Formula  Space group  Case  Functional  Remark  Result  measured
2H-tantalum diselenide  -  -0.8% [1-100] uniaxial strain  TM  -  DOS within ~0.2 eV of EF 0.801 states/eV per atom  -
orthorhombic Hf2MoTiN2  #38  -  HSE06 hybrid DFT  -  theoretical Eg 0.00 eV  -
tetragonal VZn2Ga  #123  -  PET-OMat-S (machine-learned potential)  -  Hill-averaged shear modulus GH 64.82 GPa; VRH Young's modulus 163.2 GPa; C11 190.1 GPa; C12 90.70 GPa; C13 70.86 GPa; C33 173.1 GPa  -
rhombohedral KLi2P  #160  -  PET-OMat-S (machine-learned potential)  -  volume 23.9 Å³ per atom  -
orthorhombic barium indate  -  [100] axis strained by +2.4%, remaining dimensions unchanged  DFT (PBEsol)  -  energy relative to the unstrained structure 4.398 meV per atom; uniaxial stress (tension positive) 3.418 GPa  -
orthorhombic ordered Ba0.75Sr0.25O2  #44  -  HSE06 hybrid DFT  doubtful  orientationally averaged effective hole mass (harmonic average) 2.221 m_0  -
trigonal RbCaSbI6  #149  under biaxial strain of +0.75% in the (0001) plane  r2SCAN meta-GGA  without LO-TO splitting  ω_max(Γ) 182 1/cm  -
hexagonal YAu2Al3  #191  -  r2SCAN meta-GGA  -  c-axis resistivity scaling figure of merit (ρ0λ) 18.52 10⁻¹⁶ Ω m²  -
tetragonal ordered Ga0.4Al0.6As  #119  -  DFT-LDA  -  ΔEf -0.41 eV atom⁻¹  -
orthorhombic MoPtNi2  #25  -  r2SCAN meta-GGA  -  volume 12.9 Å³ per atom  -
rhombohedral NaRb2TlF6  #148  under biaxial strain of -1.5% in the (0001) plane  r2SCAN meta-GGA  -  energy relative to the unstrained structure 1.550 meV per atom; mean biaxial stress (tension positive) -1.001 GPa  -
BaZnTe2O7  Ama2  -3% biaxial strain in the (001) plane, other dimensions held  HSE06 hybrid DFT  -  lowest q = 0 optical phonon frequency ν_opt (minus sign if imaginary) 58.83 1/cm  -
rhombohedral Mg2AsSbO6  #148  -  SevenNet-l3i5 (machine-learned potential)  without LO-TO splitting  ω_max(Γ) 625 1/cm  -
anatase titanium dioxide  -  [100] axis strained by +1.5%, remaining dimensions unchanged  r2SCAN meta-GGA  -  static dielectric constant 58.7  unstrained TiO2 (anatase, I41/amd): static permittivity 31 (298 K, at 1 MHz)
HfRh2Ni  P4/mmm  -  r2SCAN meta-GGA  -  volume 14.3 Å³ per atom  -
tetragonal Pd5PtSn2  #139  -  SevenNet-0 (machine-learned potential)  -  ΔEf -0.48 eV atom⁻¹  -
Rb2MgI4  I4/mmm  -  r2SCAN meta-GGA  doubtful: two programs disagree under PBEsol  orientationally averaged effective hole mass (harmonic average) 1.460 m_0  -
monoclinic NaTlCdSe2  #12  -  HSE06 hybrid DFT  -  theoretical Eg (direct) 1.631 eV  -
hexagonal LaCu2Ni3  #191  -  r2SCAN meta-GGA  -  ΔEf -0.22 eV atom⁻¹  formation enthalpy -128.3 kJ/mol (298 K)
ZrNi4Ag  F-43m  -  PBEsol+DMFT  -  largest paramagnetic-state d-shell local moment at long times 0.105 Bohr magnetons; largest instantaneous d-electron local moment 1.014 Bohr magnetons; quasiparticle mass enhancement 1.549  -
orthorhombic Ta3Mo5  #69  -  EAM (force field)  -  Hill-averaged shear modulus GH 100.7 GPa; VRH Young's modulus 265.5 GPa; νH 0.318; longitudinal acoustic velocity (polycrystalline average) 5.390 km/s; transverse wave speed cT in a polycrystalline solid 2.786 km/s; Debye temperature (elastic) 365.8 K  -
orthorhombic Ni3Pd  #69  -  PET-OMat-S (machine-learned potential)  -  volume 12.0 Å³ per atom  -
tetragonal In4AsPBi2  #82  under biaxial strain of +0.75% in the (001) plane  r2SCAN meta-GGA  without LO-TO splitting  ω_max(Γ) 289 1/cm  -
monoclinic Pd5Pb  #12  -  r2SCAN-L  -  volume 16.5 Å³ per atom  -